Calculated properties

bare W(110) surface versus an amorphous Si₃N₄ surface with 4.3 NH₂ per nm² and 4.3 NH per nm², initial uptake of MoCl5 after the inhibitor iodoethane (100 Pa; a full layer wherever it stays), p_precursor = 10 Pa by transition-state theory on optB88-vdW//r2SCAN+rVV10 (no better than guessing on published processes) (remark: r2SCAN+rVV10 missed its lab check on sticking probabilities; first steps on ideal surfaces, not a film's selectivity; one patch of a glass that a learned potential made; the slab has a lower form; this approach missed its lab check on selectivity; uptake on Si3N4 may be too high; uptake on W(110) is rough) -> log10 of the uptake rate ratio of W(110) to Si₃N₄ at 250 °C -0.1